Crystal; Symmetry; Method; Result
C8H12O2; P-1; r²SCAN+rVV10; energy separation ΔE to the next valence band 0.10 eV
Hf4Ru5Ga; P4/mmm; r²SCAN; "electron occupation of the 4p subshell per gallium atom 2.1; occupied Ga 4p band centre relative to E_F -3.59 eV"